Computed values

Crystal; Symmetry; Case; Functional; Remark; (V_alloy − V_host) per Mg atom [Å³]
gallium(III) nitride; P63mc, #186; ordered Mg-for-Ga substitution (1 per 8 Ga sites), wurtzite structure, neutral Ga7MgN8 cell of symmetry P3m1; r²SCAN; good to about 1 Å³; 2.8